With optB88-vdW//rev-vdW-DF2, we obtain for the elementary step SiI3* → SiI2* + I* on the Si-terminated (210) surface of HfSi (cell with b < c < a) (remark: not checked against measurements; an adsorbate has partly split) a ΔE of reaction with adsorbates at infinite separation of -0.35 eV.
With r²SCAN+rVV10//rev-vdW-DF2, we obtain for cyclo[CCHCH(O)CHCH]_ad + O_ad → cyclo[CCCHCH(O)CH]_ad + OH_ad on the (100) surface of Rh (remark: not checked against measurements) a ΔE of reaction with adsorbates at infinite separation of 0.10 eV.